Calculated properties

InGaZnO4 (amorphous, quench rate = 3 K/ps), O atom (bonded to 1 In, 1 Ga and 1 Zn; 3.38 Å from the defect) at an O vacancy holding two H (charge 0; as two H on metals; the missing O was bonded to 2 In and 1 Ga; nearest metals Ga at 1.9 Å, In at 2.0 Å, In at 2.5 Å, Zn at 3.1 Å and Ga at 3.4 Å) / HSE06 on r2SCAN geometries (remark: such values missed their lab check; a learned potential made the glass) / C_Q (e²qQ/h) of ¹⁷O: 5.73 MHz